According to PBE0-D3(BJ)//ωB97X-D3(BJ), the electron-impact fragmentation of AsH2(NiPr2) gas into the cation AsH(NiPr2)⁺ and the atomic anion H⁻ (remark: not checked against measurements) has a thermochemical threshold energy at 0 K of 8.55 eV.
According to LC-ωPBE-D3(BJ)/SMD//B3LYP-D4 with no outer waters, the formation of [Rh(NH2OH)(H2O)5]³⁺ from [Rh(H2O)6]³⁺ and NH2OH in water with loss of H2O (ligand, in any protonation state: hydroxylamine) (remark: the same calculation in ωB97M-V/SMD missed its lab check; the method's mean absolute error on like measurements is 10.4 log units) has a log10 of the binding constant at 25 °C of 12.9.
At the LDA level, antipolar orthorhombic (Pbca) Hf0.5Zr0.5O2 with Mg on 6.25% of the cation sites and compensating vacancies on 3.12% of the O sites (clamped to the polar phase's (111) plane at 0% biaxial strain, in its own lowest orientation, one quasi-random Hf15Zr15Mg2O62 cell) (remark: not checked against measurements) shows an energy relative to the polar Pca21 film of -13.4 meV per formula unit.
At the r2SCAN level, a Ga atom (neighbours O at 1.82, 1.86, 1.90 and 1.94 Å; nearest metal Ga at 3.13 Å; 3.87 Å from the defect) at an O vacancy holding one H (charge 0; as H on metal; the missing O was bonded to 2 Ga and 2 Zn; nearest metals Ga at 1.8 Å, Ga at 2.0 Å, Zn at 2.1 Å, Zn at 2.7 Å and Zn at 2.8 Å) in amorphous ternary oxide containing gallium and zinc in a mole ratio of 2 to 1 (remark: not checked against measurements; a learned potential made the glass; this method's Ga and In couplings were 30 to 70% too small in two measured radicals; the isotropic part lacks core polarization; this form is never the stable one in HSE06) shows an isotropic ⁶⁹Ga hyperfine coupling of 221 MHz, a principal ⁶⁹Ga hyperfine value (smallest in size) of 217 MHz, a principal ⁶⁹Ga hyperfine value (middle in size) of 217 MHz and a principal ⁶⁹Ga hyperfine value (largest in size) of 229 MHz.
According to PBEsol ΔSCF on r²SCAN+rVV10 geometries, a surface O atom (bonded to 3 Hf, and to Zr of the adsorbate; 1.4 Å below the adsorbate-free surface's top heavy atom) beside the adsorbed product of the step O-H* + Zr(NMe2)4 → O-Zr(NMe2)3* + HNMe2 on (-111)-oriented monoclinic HfO2 with a hydroxylated surface holding 2.3 terminal OH, 2.3 bridged OH and 2.3 H2O per square nanometre (adsorption density 0.76 nm⁻²) (remark: its lab check passed, but had no case like this; the product may have lower forms) has a core-level O 1s binding energy (from the vacuum level of the adsorbate-free surface, calibrated to one measured line) of 534.83 eV and a core-level O 1s binding-energy shift (relative to the substrate's own line) of -0.06 eV.
At the LAK on r²SCAN geometries level, an H atom (neighbours In at 1.77 Å (which has 3 O), Ga at 1.85 Å (4 O); nearest O at 2.44 and 2.46 Å; H at 2.19 Å) at an O vacancy holding two H (charge 0; as two H on metals; the missing O was bonded to 1 In and 2 Ga; nearest metals In at 1.9 Å, Ga at 2.0 Å, Ga at 2.5 Å, Ga at 3.2 Å and Ga at 3.6 Å) in a-In–Ga–Zn–O with cation ratio In:Ga:Zn = 2:3:1 (remark: such values missed their lab check, which had only other elements; a learned potential made the glass; includes a lasting rearrangement of the glass) shows a quadrupole coupling C_Q of ²H of 0.075 MHz and a field-gradient asymmetry η of 0.12.
According to r2SCAN, an O atom (bonded to 3 In and 1 Zn at 1.98 to 2.19 Å) in amorphous ternary oxide containing indium and zinc in a mole ratio of 2 to 1 (quenched, defect-free, sample ID 6) (remark: such values missed their lab check; a learned potential made the glass) has a quadrupole coupling C_Q of ¹⁷O of 3.59 MHz and a field-gradient asymmetry η of 0.55.
According to r²SCAN on HSE06 geometries, Cl on O's site next to N on O's site in monoclinic ZrO2 (P21/c) (charge +1, spin 1/2, on the O site with 3 Zr at a mean 2.09 Å and the O site with 3 Zr at a mean 2.09 Å, about C1 symmetry, nucleus: Zr with 5 O at 2.05 to 2.19 Å, 1 N at 2.23 Å and 1 Cl at 2.45 Å, 2.23 Å from the atom with the most spin) (remark: this charge is never the stable one; the isotropic part lacks core polarization; in a test radical the isotropic part was over 25% off the all-electron value) has an axial ⁹¹Zr hyperfine coupling b (A∥ = a + 2b) of 0.54 MHz.
At the r²SCAN-D4/SMD//B3LYP-D4 level, the aqueous cleavage of the Ge-O bond of Ge(GeH3)2(OH)-OGeH3 (a cluster model of germanium's native oxide) by acid hydrolysis with H3O⁺ (3 further explicit waters, etchant at 1 mol/L, associative path) (remark: this method missed its lab check; the change with temperature is unreliable) shows a log10 of the Eyring rate per bond in s⁻¹ (80 °C, 1 mol/L of etchant) of 5.9 and a log10 of the Eyring rate per bond in s⁻¹ (160 °C, 1 mol/L of etchant) of 5.4.
At the r²SCAN+rVV10 on r²SCAN geometries level, interstitially incorporated Y in H-containing amorphous SiOCN (11% H) (EF = (E_VBM + E_CBM)/2) (remark: not checked against measurements; the glass is a bond-switching model) shows a most stable charge state of 1 e.
At the optB86b-vdW level, a bilayer of α-In2Se3-type Ga2Te3 (fourfold side down) in AbBcA BaAcB stacking (site order: bottom to top, uppercase = anion) (remark: not checked against measurements; rough, as the gap is nearly or fully closed; a layer's own planes slip at some shifts, so it may keep its form only by symmetry; sensitive to the choice of valence shells) shows an interlayer spacing between the facing atomic planes of 3.283 Å.
According to RPBE//r²SCAN+rVV10, the reaction O-Zr(NMe2)3* + O3 → O-Zr(NMe2)2(NMeCH2-OOOH)* (oxidant's insertion; following O-H* + Zr(NMe2)4 → O-Zr(NMe2)3* + HNMe2; the grafted Zr is bonded to one O and one OH of the surface) on alpha-cristobalite SiO2 (101) surface, single silanol coverage 4.9 /nm² (periodic surface cell, 1.63 nm²) (remark: not checked against measurements; a higher saddle may lie on the way; a lower path may exist; a spin crossing wasn't calculated; one determinant describes ozone poorly; other bonds change too; the starting surface has a lower form) has a transition-state energy (relative to the separated reactants) of -0.14 eV and a reverse barrier of 1.39 eV.
At the r2SCAN level, substitutional Cd on the Ga site complexed with the Ga vacancy in zinc blende GaP (charge state -2) (remark: such values missed their lab check, which had only other elements; one k-point can split like atoms by about 0.3 eV) shows an initial-state Ga 2p binding-energy shift from the perfect crystal (mean over 2 atoms 4.2 Å from the defect's centre) of -0.77 eV, an initial-state P 2p binding-energy shift from the perfect crystal (one atom 4.2 Å from the defect's centre) of -0.71 eV, an initial-state Ga 2p binding-energy shift from the perfect crystal (mean over 2 atoms 4.9 Å from the defect's centre) of -0.77 eV and an initial-state Ga 2p binding-energy shift from the perfect crystal (one atom 5.3 Å from the defect's centre) of 0.30 eV.
According to HSE06 (partly with r²SCAN force constants) + T-matrix and Boltzmann transport, substitutional Mn on the Ga site in hexagonal GaN (orientation-averaged, defect charge +2, spin moment 2 μB, concentration 1·10²⁰ cm⁻³, neglecting scattering by free electrons and holes) (remark: the same calculation in r2SCAN missed its lab check on dopants that give free carriers; leaves out scattering by the defect's spin or reorientation; the change in the bonds probably reaches beyond the atoms calculated; from a small supercell, whose images affect the defect strongly) has a lattice thermal conductivity at 300 K (with only the defect's mass change) of 220 W/(m K).
According to PBEsol, polar orthorhombic (Pca21) Hf0.5Zr0.5O2 with Zn on 3.12% of the cation sites and W on 3.12% of the cation sites (stress-free boundary conditions, one quasirandom Hf15Zr15ZnWO64 simulation cell, whole-cell polarization switching that swaps polar and spacer layers) (remark: the same calculation in r2SCAN+rVV10 missed its lab check; another path to the same state is lower; real films switch at far lower fields) has an intrinsic coercive field from the path's steepest slope (forward) of 12.4 MV/cm and an intrinsic coercive field from the path's steepest slope (backward) of 12.7 MV/cm.
At the HSE06 on r²SCAN geometries level, a Ga atom (bonded to 4 O; 3.43 Å from the defect) at interstitial H (charge -1; as H on metal; nearest metals Ga at 1.6 Å, Ga at 2.1 Å, In at 3.1 Å, Ga at 3.3 Å and Ga at 3.4 Å) in amorphous In-Ga-Zn oxide (In:Ga:Zn = 1:4:1) (remark: such values missed their lab check; a learned potential made the glass; usually not the lowest form at this charge; includes a lasting rearrangement of the glass) shows a quadrupole coupling C_Q of ⁷¹Ga of 13.1 MHz.